DFT results

According to r2SCAN+rVV10//rev-vdW-DF2, the reaction MoO2F2* + Al* → MoO2F* + AlF* on Mo(110) (remark: the same calculation in rev-vdW-DF2 missed its lab check) has a reaction barrier referenced to the separately adsorbed reactants of 0.10 eV. At the optB88-vdW//rev-vdW-DF2 level, the step in which adsorbed WBr5 and adsorbed Zn react to give adsorbed WBr4 and adsorbed ZnBr on W(110) (remark: the same calculation in rev-vdW-DF2 missed its lab check; only an estimate, as no saddle converged) shows a reaction barrier referenced to the separately adsorbed reactants of 0.20 eV. At the rev-vdW-DF2 level, the reaction Ru(C6H6)(chd)* + O* → Ru(chd)* + cyclo[CH(O)CHCHCHCHCH]* on Ru(10-15) (chd: 1,3-cyclohexadiene) (remark: this method missed its lab check; an earlier saddle may be higher) shows a reaction barrier referenced to the separately adsorbed reactants of 2.28 eV. At the r2SCAN+rVV10//rev-vdW-DF2 level, the reaction Co(EtCp)* + O* → Co* + cyclo[C(CH2CH3)(O)CHCHCHCH]* on Co(0001) (remark: the same calculation in rev-vdW-DF2 missed its lab check; its magnetic state may differ from rev-vdW-DF2's; a lower path, on which other bonds change too, may exist) shows a reaction barrier referenced to the separately adsorbed reactants of 2.08 eV. According to RPBE//rev-vdW-DF2, MoCl4_ads + H_ads → MoCl3_ads + HCl_ads on Mo2N(001) (β phase, Mo/N-terminated) (remark: only an estimate, as no saddle converged) has a reaction barrier referenced to the separately adsorbed reactants of 2.61 eV. According to r2SCAN+rVV10//rev-vdW-DF2, the reaction Rh(cod)(Cp)* + O* → Rh(cyclo[CCHCHCHCH])(cod)* + OH* on Rh(111) precovered with 7.6 O per nm² (1.57 nm² cell, cod: 1,5-cyclooctadiene) (remark: the same calculation in rev-vdW-DF2 missed its lab check on clean surfaces' barriers; the layer rearranges into a higher form than its reference, and a lower one may exist; the search may have missed a lower arrangement of the layer; the slab's lower magnetic state isn't used) has a reaction barrier referenced to the separately adsorbed reactants of 0.54 eV. At the r2SCAN+rVV10//rev-vdW-DF2 level, TaF5* + SiCl3* → TaF4* + SiCl3F* on TaSi2(10-12) (Si termination) (remark: the same calculation in rev-vdW-DF2 missed its lab check; further bonds break past the saddle) shows a reaction barrier referenced to the separately adsorbed reactants of 0.80 eV. At the r2SCAN+rVV10//rev-vdW-DF2 level, the elementary step cyclo[C(O)CHCHCHCHCHCHCH]* + O* -> cyclo[C(O)CCHCHCHCHCHCH]* + OH* on the Cu(111) surface (remark: the same calculation in rev-vdW-DF2 missed its lab check) shows a reaction barrier referenced to the separately adsorbed reactants of 1.31 eV.